First-principles data

gaseous HfCl3(NH2), name: amidotrichlorohafnium by binary-encounter-Bethe (BEB) theory on Hartree-Fock orbitals with an ωB97M-V threshold (remark: not checked against measurements; Hartree-Fock's electronic state may differ from DFT's) => ionization rate constant Kiz for Maxwellian electrons at Te = 2 eV 2.2e-16 m³/s, ionization rate constant Kiz for Maxwellian electrons at Te = 3 eV 2.3e-15 m³/s, ionization rate constant Kiz for Maxwellian electrons at Te = 5 eV 1.8e-14 m³/s, ionization rate constant Kiz for Maxwellian electrons at Te = 10 eV 1e-13 m³/s
an isolated pair of neutral Mg and Ta atoms, lowest electronic state found, relative to the separate atoms by scalar-relativistic r²SCAN (remark: not checked against measurements) => pair interaction energy at an interatomic distance of 0.6 Å 690.8 eV, pair interaction energy at an interatomic distance of 0.7 Å 399.9 eV, pair interaction energy at an interatomic distance of 0.8 Å 247.8 eV
the gas-phase dissociative electron attachment e⁻ + PO2F → POF⁻ + O by CCSD(T)//ωB97X-D3(BJ) (remark: not checked against measurements) => thermodynamic threshold energy at 0 K 3.98 eV
clean TiN(100) surface, reaction hexyne → C6H10* (in which its C bonds to the surface's N; hexyne = 3-hexyne), cell footprint 1.16 nm² by r²SCAN+rVV10 => dTS(C–N) of the bond formed in the reaction 1.97 Å, TS imaginary frequency (lower bound) 357 cm⁻¹
single Ni atom on suspended h-BN monolayer with a tetravacancy centred on one N whose 6 edge atoms are each terminated by one H, adsorption minimum, periodically repeated 74-atom sheet by HSE06+rVV10 on r²SCAN+rVV10 geometries => E_HOMO vs. vacuum level on the side with the atom -4.26 eV, lowest unoccupied level relative to vacuum on the atom side -2.28 eV
a-WO₃ with 4.1 OH/nm² (W native oxide model), reaction O-H* + MoO2Cl2 → O-MoO2Cl* + HCl, 1.46 nm² supercell, gas pressure 10 Pa by transition-state theory on r²SCAN+rVV10 (remark: not checked against measurements; one patch of a glass that a learned potential made; other bonds change too) => Ea for desorption of the gaseous product (Arrhenius, 250 °C) 0.38 eV, lg(A/s⁻¹), desorption of the gaseous product, T = 250 °C 15.9, log10 of the desorption rate constant of the gaseous product in s⁻¹ at 250 °C 12.3
a free-standing (110) film of 6 cation layers cut from tetragonal (P42/nmc) ZrO2, indexed on a 3.6 × 3.6 × 5.2 Å cell, with 1 H2O taken up on each face per 26 Å² cell by r²SCAN+rVV10 (remark: not checked against measurements; it may have no barrier to the lower form; sensitive to the arrangement of H; only metastable) => cation sublattice layer spacing L1–L2 (L1 at the face with the higher vacuum level E_vac) 2.571 Å, cation sublattice layer spacing L2–L3 (L1 at the face with the higher vacuum level E_vac) 2.546 Å, cation sublattice layer spacing L3–L4 (L1 at the face with the higher vacuum level E_vac) 2.544 Å, cation sublattice layer spacing L4–L5 (L1 at the face with the higher vacuum level E_vac) 2.563 Å, cation sublattice layer spacing L5–L6 (L1 at the face with the higher vacuum level E_vac) 2.531 Å
dissociative electron ionisation of an isolated TeBr molecule into Te⁺, neutral Br and 2 outgoing electrons by PBE0-D3(BJ)//ωB97X-D3(BJ) (remark: not checked against measurements) => thermodynamic threshold energy at 0 K 11.32 eV
clean (111) surface of copper, RuO4 adsorbed on a full inhibitor layer of acetic acid (bound by AcOH → C2H3O2* + ½ H2; 6.7 per nm²), cell footprint 1.48 nm² by r²SCAN+rVV10 (remark: the adsorbed precursor is ionized, so this holds only at about one per cell) => nearest-neighbour distance from the molecule's O to inhibitor H 2.31 Å, precursor Ru height above the top non-hydrogen atom of the undisturbed layer 2.9 Å, q_Bader of the adsorbed molecule -0.50 e
single gas-phase pair of neutral Ca and Sb atoms, lowest-lying state found, measured from the free-atom dissociation limit by scalar-relativistic CCSD(T) (remark: not checked against measurements) => pair interaction energy at an interatomic distance of 0.25 Å 10511.2 eV, pair interaction energy at an interatomic distance of 0.3 Å 6892.8 eV, pair interaction energy at an interatomic distance of 0.35 Å 4649.2 eV, pair interaction energy at an interatomic distance of 0.4 Å 3267.9 eV, pair interaction energy at an interatomic distance of 0.45 Å 2376.9 eV, pair interaction energy at an interatomic distance of 0.5 Å 1781.7 eV
AlCl₃⁻ + AsH₃ channel of dissociative attachment to AlCl₃(AsH₃) in the gas phase by r²SCAN-D4//ωB97X-D3(BJ) (remark: not checked against measurements) => thermodynamic threshold energy at 0 K -0.83 eV
h-BN, carbon interstitial (Cᵢ), Δμi = 0 for all elements, relative to the elemental phases by rev-vdW-DF2 with HSE06 band edges (remark: a lower state may be missing; not checked against measurements) => formation energy for EF in the middle of the band gap 6.53 eV, ground-state defect charge for EF − EV = Eg/2 -1 e
ZnGaInO₄ in No. 10, native oxygen interstitial paired with a hydrogen interstitial (Oᵢ–Hᵢ), Ga and Zn ordered in rows, charge 0, spin 1/2, about C1 symmetry, nucleus: O with 1 Ga at 1.84 Å and 2 Zn at 1.95 to 2.02 Å, 2.33 Å from the atom with the most spin by HSE06 (remark: this charge is never the stable one) => net p-electron spin within the atom's projector augmented-wave sphere 0.166 electrons
parallel-oriented WS₂ bilayer during a lateral shift of its top layer from AbA BcB to AbA CaC stacking, εxx = εyy = +4%, atomic planes listed from the bottom, A/B/C for anions and a/b/c for cations by optB86b-vdW (remark: not checked against measurements; sensitive to the choice of valence shells) => binding energy per area between adjacent layers 24.16 meV Å⁻², barrier to relative in-plane translation of the layers 16.94 meV per unit cell, sliding energy barrier per unit area 1.802 meV Å⁻², peak shear stress between the layers 480 MPa
low-k organosilicate glass (SiCOH) with a 1:1 CH3:Si ratio (Si₂₂C₂₂O₃₃H₆₆ supercell), reaction Si-O + H2 → Si-H + H-O of one molecule with one Si-O bond, one site picked for a low-lying TS, d(Si–O) = 1.64 Å, ∠Si–O–Si = 137°, attacked Si bound to 2 O + 2 C, leaving O to 2 Si by transition-state theory on r²SCAN+rVV10 (remark: not checked against measurements; the glass is a bond-switching model; may be several orders of magnitude too high; no tunnelling or back reaction) => log10 of the rate constant in s⁻¹ from the pre-reaction complex at 25 °C -30.9, log10 of the reaction rate per bond in s⁻¹ at 25 °C, in equilibrium with the gas at 1 bar -36.1
Cu_Mo in free-standing monolayer 2H-MoS₂ by rev-vdW-DF2 (remark: a lower bound, as the guest's own compounds aren't counted; not checked against measurements) => neutral dopant formation energy in Mo-rich conditions with fcc Cu as the dopant reference 6.11 eV, neutral dopant formation energy in S-rich conditions with fcc Cu as the dopant reference 3.44 eV